First-principles data

Compound & Space group & Method & Refractive index along the a axis at 589 nm & Refractive index along the b axis at 589 nm & Refractive index n in the crystallographic c direction at λ = 589 nm \\
\hline
Ca2AgCoN2 & Pmmm & r²SCAN shifted to the HSE06 gap & 4.04 & 3.52 & 2.81 \\
LaHP2O7·3H2O & Aea2 & r²SCAN+rVV10 shifted to the HSE06 gap & 1.60 & 1.57 & 1.58 \\